Formula & Theory & Remark & Defect formation energy at the boundary minus that of the same defect in bulk IrAl [eV] \\
\hline
diffusion of the Al self-interstitial along the Σ3 (111)[1-10] symmetric tilt grain boundary in CsCl-type IrAl & r2SCAN & not checked against measurements; the defect's lowest form includes an antisite, and might come apart & -8.38 \\